First-principles data

Within DFT (r2SCAN), Ba5MgGa2 (space group I4/mcm) is found to have a density of 3.97 g/cm³. monoclinic Ti2CoAs (space group P2_1/m) was studied in DFT (r2SCAN), where its field gradient Vzz (Co) equals -3.02 ×10²¹ V/m², its field gradient's asymmetry (Co) equals 0.07, its quadrupole coupling size (Co) equals 30.6 MHz, its highest NQR line (Co) equals 6.56 MHz, its field gradient Vzz (As) equals 1.75 ×10²¹ V/m² and its field gradient's asymmetry (As) equals 0.57. Ca2InSn (space group P4/mmm) was studied in DFT (r2SCAN), where its colour CIELAB (L*) equals 80, its colour CIELAB (a*) equals 2, its colour CIELAB (b*) equals 12 and its colour CIELAB (C*) equals 12. monoclinic CaLa2YAs4 (space group P2/m) was studied in r²SCAN+rVV10, where its colour CIELAB (L*) equals 59, its colour CIELAB (a*) equals 0.00, its colour CIELAB (b*) equals 1 and its colour CIELAB (C*) equals 1.